## nickel beryllium silicide (Ni2Be2Si) in I4/mmm
r2SCAN results
net magnetic moment μ: 0.00 Bohr magnetons per atom

## B1 Cl4 I2 W1 in Pmma
r²SCAN+U+rVV10 results
net magnetic moment μ: 0.00 Bohr magnetons per atom

## thallium chromium sulfide (TlCrS2) in Cm
PBE results
net magnetic moment μ: 0.00 Bohr magnetons per atom
observed: TlCrS2 (phase not stated): saturation moment per atom = 0.497 μB (powder, 3 K)

## Bi1 Cl1 O2 Sn1 in I4mm
r²SCAN+rVV10 results
net magnetic moment μ: 0.00 Bohr magnetons per atom

## NaMgMn2Se4 in I-4
r2SCAN results
net magnetic moment μ: 1.12 Bohr magnetons per atom

## magnesium manganese sulfide (MgMn2S3) in P63/mcm
r2SCAN results
net magnetic moment μ: 0.00 Bohr magnetons per atom

## Os-Al compound Os4Al13 in C2/m
r2SCAN results
net magnetic moment μ: 0.00 Bohr magnetons per atom

## I8 Po1 Ti1 in C2
r²SCAN+rVV10 results
net magnetic moment μ: 0.00 Bohr magnetons per atom

## B1 Ni1 O3 in Pmma
r²SCAN+rVV10 results
net magnetic moment μ: 0.00 Bohr magnetons per atom

## F2 Fe1 K1 O1 in Imma
r²SCAN+U results
net magnetic moment μ: 0.00 Bohr magnetons per atom

## ZnFe4CrO8 in I-4m2
r²SCAN+U results
net magnetic moment μ: 1.14 Bohr magnetons per atom

## Ti6IrCu in Pm-3
r2SCAN results
net magnetic moment μ: 0.00 Bohr magnetons per atom